DFT results

TaScS4 (P2/m, monoclinic) by HSE06 -> electronic permittivity 8.99, refractive index 3.00, birefringence 1.046, reflectance below the gap 0.250, electronic polarisability 22.1 Å³ per formula unit
Rh2DySi2 (I4/mmm, tetragonal) by r2SCAN -> plasma energy (a) 3.8 eV, plasma energy (c) 5.4 eV
α-quartz SiO2 (P3221) by r2SCAN -> percent change of axes for 1 percent of volume (a) 0.36, percent change of axes for 1 percent of volume (c) 0.27
Ca5Ge2P6 (Pbam), at 300 K by r2SCAN -> lattice thermal conductivity 3.4 W/(m K), isotopically pure lattice thermal conductivity 3.4 W/(m K), lattice thermal conductivity in 100 nm grains 2.6 W/(m K), lattice thermal diffusivity 2.0 mm²/s, isochoric heat capacity 1.70 MJ/(m³ K), heat capacity weighted anharmonic linewidth percent of frequency 1.5
Pb3Na6P4S16 (R3m, rhombohedral) by r2SCAN (remark: signs depend on the cell's orientation) -> electrons' part of the Pockels coefficient (r33) 2.20 pm/V, electrons' part of the Pockels coefficient (r22) 2.43 pm/V, electrons' part of the Pockels coefficient (r13) 0.85 pm/V, electrons' part of the Pockels coefficient (r51) 0.94 pm/V
BeAg2GeO4 (I-4, tetragonal), hole transport by HSE06 with spin–orbit coupling -> highest power factor over relaxation time (300 K) 28 ×10¹⁰ W/(m K² s), highest power factor over relaxation time (600 K) 39 ×10¹⁰ W/(m K² s), highest power factor over relaxation time (900 K) 39 ×10¹⁰ W/(m K² s)
TaGaPtO6 (P4_2nm, tetragonal) by r2SCAN -> largest Pockels coefficient 1.75 pm/V, largest n3r 30.1 pm/V, largest n3r over the permittivity along the field 1.58 pm/V
Y3Ni2Ge3 (Cmcm) by r2SCAN -> plasma energy (a) 3.2 eV, plasma energy (b) 2.5 eV, plasma energy (c) 2.1 eV
SrHfO3 (Pnma), electrons by r²SCAN with spin–orbit coupling -> Seebeck coefficient at 900 K (doping 1e+18 per cm³) -679 μV/K, Seebeck coefficient at 900 K (doping 1e+19 per cm³) -481 μV/K, Seebeck coefficient at 900 K (doping 1e+20 per cm³) -289 μV/K, Seebeck coefficient at 900 K (doping 1e+21 per cm³) -131 μV/K
tetragonal strontium magnesium molybdate, electrons as charge carriers by HSE06 with spin–orbit coupling -> Seebeck coefficient at 900 K (doping 1e+18 per cm³) -786 μV/K, Seebeck coefficient at 900 K (doping 1e+19 per cm³) -587 μV/K, Seebeck coefficient at 900 K (doping 1e+20 per cm³) -390 μV/K, Seebeck coefficient at 900 K (doping 1e+21 per cm³) -198 μV/K
Ag3PF8 (C222, orthorhombic) by r²SCAN+rVV10 (remark: has imaginary modes; without LO-TO splitting) -> highest zone-center phonon frequency 852 cm-1
CsTi(C2O4)2·5H2O (P2_1/m, monoclinic) by r²SCAN+U+rVV10 and HSE06 -> strongest infrared line 3284 cm-1, strongest infrared line's intensity 4421 km/mol, total infrared intensity 31030 km/mol, highest polar longitudinal frequency 3642 cm-1
SnPbTe2 (R-3m, rhombohedral), electrons as charge carriers by HSE06 with spin–orbit coupling -> highest power factor over relaxation time (with a coefficient of at least 100 microvolt per K, 300 K) 3.6 ×10¹⁰ W/(m K² s), highest power factor over relaxation time (with a coefficient of at least 100 microvolt per K, 600 K) 25 ×10¹⁰ W/(m K² s)
AlGaCu2Te4 (I-42m, tetragonal) by r²SCAN+rVV10 -> rms displacement at 298 K (Cu, c) 0.128 Å, rms displacement at 298 K (Cu, perpendicular to c) 0.124 Å, rms displacement at 298 K (Ga, c) 0.105 Å, rms displacement at 298 K (Ga, perpendicular to c) 0.107 Å, rms displacement at 298 K (Al, c) 0.106 Å, rms displacement at 298 K (Al, perpendicular to c) 0.105 Å
MgZrPt2Sb2 (I-42d) by HSE06 with spin–orbit coupling -> undoped conductivity over relaxation time (a, 300 K) 6.7e-05 ×10¹⁸ per Ω m s, undoped conductivity over relaxation time (a, 600 K) 0.017 ×10¹⁸ per Ω m s, undoped conductivity over relaxation time (a, 900 K) 0.17 ×10¹⁸ per Ω m s, undoped conductivity over relaxation time (c, 300 K) 0.00014 ×10¹⁸ per Ω m s, undoped conductivity over relaxation time (c, 600 K) 0.028 ×10¹⁸ per Ω m s, undoped conductivity over relaxation time (c, 900 K) 0.22 ×10¹⁸ per Ω m s
NiCoRhO4 (P4122) by r²SCAN+U -> site moments (Ni) -1.58 μB, site moments (Co) 2.53 μB, site moments (Rh) 0.41 μB
Ba2BiTaO6 (R-3), electrons by HSE06 with spin–orbit coupling -> Seebeck coefficient at 300 K (doping 1e+18 per cm³) -512 μV/K, Seebeck coefficient at 300 K (doping 1e+19 per cm³) -317 μV/K, Seebeck coefficient at 300 K (doping 1e+20 per cm³) -144 μV/K, Seebeck coefficient at 300 K (doping 1e+21 per cm³) -50 μV/K
PtGeTe (P2_13, cubic) by r2SCAN -> formation energy -0.5 eV/atom
Au2Ba5O8 (I4/mmm, tetragonal) by r²SCAN with spin–orbit coupling -> undoped Seebeck coefficient with scattering by density of states (900 K) -928 μV/K
CuSCN (copper thiocyanate) (P6_3mc, hexagonal) by r2SCAN -> rms displacement along one axis at 0 K (Cu) 0.055 Å, rms displacement along one axis at 0 K (C) 0.069 Å, rms displacement along one axis at 0 K (N) 0.078 Å, rms displacement along one axis at 0 K (S) 0.054 Å
ottemannite Sn2S3 (Pnma) by r2SCAN -> Frohlich binding (hole) 37 meV, Frohlich binding (electron) 40 meV
Al2GaTe3 (C2/m, monoclinic) by r²SCAN with spin–orbit coupling -> undoped Seebeck coefficient (900 K) -223 μV/K
NbGa3 (I4/mmm), electrons by HSE06 with spin–orbit coupling -> Seebeck coefficient at 300 K (doping 1e+18 per cm³) -7 μV/K, Seebeck coefficient at 300 K (doping 1e+19 per cm³) -7 μV/K, Seebeck coefficient at 300 K (doping 1e+20 per cm³) -7 μV/K, Seebeck coefficient at 300 K (doping 1e+21 per cm³) 1 μV/K
M-type lutetium tantalate by r2SCAN -> rms displacement at 298 K (O, a) 0.077 Å, rms displacement at 298 K (O, b) 0.074 Å, rms displacement at 298 K (O, c) 0.077 Å